compound  space group  system  theory  remark  result  lab value
fcc lead  -  (001)-oriented surface, 9.8 Å slab  WC  doubtful: it includes the strain energy of another functional's geometry  surface energy γ 0.40 J m⁻²  Pb (fcc, Fm-3m): mean surface energy = 0.56 J/m²
GaInMgO<sub>4</sub>  R3m, No. 160  (11-20)-oriented surface, 6.6 Å slab  DFT (LDA)  -  average nearest-neighbor distance 1.930 Å; z<sub>max</sub> − z<sub>min</sub> of the slab's atomic positions 5.219 Å; closest atom–atom distance 1.836 Å  -
AuInSn  R-3m  (10-11) surface, 8.0 Å film  DFT-r2SCAN  -  near-Fermi-level density of states (DOS, window half-width ≈ 0.2 eV) 0.326 states/eV per atom  -
AgIO<sub>4</sub>  I-42m, No. 121  S on the I site, 1 out of 4  r2SCAN+D3(BJ)  -  unit-cell parameter a 5.051 Å; avg. dopant–NN distance (4 neighbors) 1.486 Å; change in cell volume per atom -5.126 %  -
ordered Mg<sub>0.5</sub>Zn<sub>0.5</sub>O  -  slab model of the (110) surface, ~8 Å thick ({100} of the parent cubic lattice), outermost Zn replaced by Ge  DFT-PBEsol  -  calculated direct gap E<sub>g</sub>,dir 3.037 eV  -
Ge<sub>2</sub>MgO<sub>6</sub>Zn  R3, No. 146  -  DFT-HSE06  -  calculated energy band gap 4.54 eV  -
In<sub>2</sub>O<sub>3</sub> (indium oxide)  C2/m, No. 12  (100)-oriented surface, 11.6 Å slab  PW91  doubtful: it includes the strain energy of another functional's geometry  surface energy γ 0.74 J m⁻²  -
chalcopyrite silver aluminum telluride  -  In on the Al site, 1 out of 10  DFT-r2SCAN  -  substitution energy E<sub>sub</sub> 0.30 eV  -
AlCu  R-3m  (11-20) surface, 6.9 Å film  DFT-PBEsol  -  vacuum work function 4.40 eV  -
ordered Cd<sub>0.5</sub>Zn<sub>0.5</sub>Cl<sub>2</sub>  C2/m, No. 12  -  MACE-MPA-0+D3(BJ) (machine-learned potential)  -  K<sub>0</sub> 22 GPa  -
Al<sub>3</sub>As<sub>3</sub>Ga<sub>2</sub>P<sub>2</sub>  R3m, No. 160  (11-20)-oriented surface, 7.9 Å slab  DFT-PBE  -  E<sub>vac</sub> − E<sub>CBM</sub> 4.27 eV  -
lonsdaleite germanium  -  (10-10)-oriented surface, H-capped slab of thickness 10.4 Å  DFT-PBE  -  E<sub>vac</sub> − E<sub>VBM</sub> 4.18 eV  -